Computed values

## pseudomorphic Ni on bare c-TaN(100), 1 ML film
r²SCAN+rVV10 results
remark: depends on the slab's thickness, as the crystal is unstable; includes a change of the substrate itself; a soft, vacancy-free slab, unlike the real crystal
magnitude of the top layer's Hirshfeld spin moment per atom: 0.65 μB
top layer's d-band centre relative to the Fermi level: -1.75 eV